* Lu2 Te1 (R-3m, #166): r2SCAN+rVV10 total magnetic moment per atom 0.11 μB/atom
* As1 Cd3 I3 (Pm, #6): r2SCAN+rVV10 total magnetic moment per atom 0.00 μB/atom
* Ni3GaSnS2 (R-3m): DFT (r2SCAN) total magnetic moment per atom 0.00 μB/atom
* B2 TaRu (Pm-3m, #221): DFT (r2SCAN) (remark: the magnetic order is undecided) total magnetic moment per atom 0.28 μB/atom
* Ca1 O6 W2 (P4/mmm, #123): DFT (r2SCAN) total magnetic moment per atom 0.00 μB/atom
* Ca1 Li1 P1 (P6$_{3}$/mmc, #194): r2SCAN+rVV10 total magnetic moment per atom 0.00 μB/atom
* monoclinic Nd$_{2}$Ti$_{2}$O$_{7}$ (P2$_{1}$, #4): DFT (r2SCAN) (remark: 4f moments left out) total magnetic moment per atom 0.00 μB/atom
* Ca1 Cl4 Hg1 (P-1, #2): r2SCAN+rVV10 total magnetic moment per atom 0.00 μB/atom